Computed values

HfAs in R3m, neutral Hf vacancy (site 1 of 2), 28-atom cell, Hf-rich / PBEsol / E_f: 2.61 eV